| Crystal | Symmetry | Functional | Result | observed |
|---|---|---|---|---|
| AlGd3O6 (012) surface | P-1 | r²SCAN | surface energy 0.95 J/m2 | - |
| SnAlPd4Mn2 | R-3m | r²SCAN | bulk modulus 145 GPa | - |
| AlGaMg | I41/amd | r²SCAN | formation energy -0.04 eV/atom | - |
| sinoite (Si2ON2) | - | r²SCAN | shear modulus 102 GPa; Young's modulus 244 GPa | shear modulus = 100 GPa (ceramic, extrapolated to zero porosity, MgO additive, ultrasonic phase comparison), Young's modulus = 230 GPa (ceramic, extrapolated to zero porosity, MgO additive, ultrasonic phase comparison) |
| CuTiSi | Pnma | r²SCAN | density 5.68 g/cm³; energy above competing phases -39 meV/atom; cohesive energy 4.99 eV/atom; states at Fermi level 0.56 per eV per atom | - |
| Ni5ZrB2 | Immm | isotropic Eliashberg theory in r2SCAN | superconducting temperature by isotropic Eliashberg theory 0.0 K | - |
| α-quartz SiO2 | - | r²SCAN | reflectance at 58.4 nm by TDDFT 10.7 %; reflectance at 30.4 nm by TDDFT 0.62 %; depth of absorption at 58.4 nm by TDDFT 7.7 nm; depth of absorption at 30.4 nm by TDDFT 23.9 nm | - |
| NaSbS2 | C2/c | HSE06+D3 | net magnetic moment 0.00 μB/atom | - |
| ZnBeGe2N4 | I-4 | r²SCAN | lattice thermal conductivity along a at 300 K by the Boltzmann equation in r2SCAN 47.41 W/(m K); lattice thermal conductivity along b at 300 K by the Boltzmann equation in r2SCAN 47.41 W/(m K); lattice thermal conductivity along c at 300 K by the Boltzmann equation in r2SCAN 57.75 W/(m K); free path beyond which half of the heat is carried at 300 K by the Boltzmann equation in r2SCAN 203.5 nm; mean lattice thermal conductivity with one isotope of each element at 300 K by the Boltzmann equation in r2SCAN 60.06 W/(m K); share of the heat-carrying phonons' scattering that is by four-phonon collisions at 300 K by the Boltzmann equation in r2SCAN 2.2 % | - |
| Ir6Mg2B | Fm-3m | r²SCAN | bulk modulus 253 GPa | - |
| Ni5Li | C2/m | r²SCAN | volume 10.5 Å³/atom | - |
| HfSiAs | P4/nmm | r2SCAN+rVV10 | shear modulus 89 GPa; Young's modulus 219 GPa | - |
| W2TiO8 | C2/c | r²SCAN | density 6.94 g/cm³; energy above competing phases 111 meV/atom; cohesive energy 6.42 eV/atom | - |
| SnAgCa | P-6m2 | r²SCAN | volume 24.6 Å³/atom | - |
| Ni2Tc | Immm | r²SCAN | formation energy 0.02 eV/atom | - |
| Cu4Y5La (130) surface | P4/m | r²SCAN | surface energy 1.07 J/m2 | - |